Calculated properties

At the MEAM (force field) level, PdCu3 in P63/mmc shows an energy relative to the I4/mmm structure of 6.39 meV/atom.

At the GGA-PBEsol level, tetragonal SnMn₄Sr₄Ge₃ in I4mm (remark: not the ground state) shows a density of 5.316 g/cm³, a mean distance to the nearest neighbour of 2.782 Å, a lattice constant a of 6.214 Å, a lattice constant c of 14.67 Å, a mean distance from Sn to its 4 nearest neighbours of 2.734 Å and a mean distance from Ge to its 4 nearest neighbours of 2.538 Å.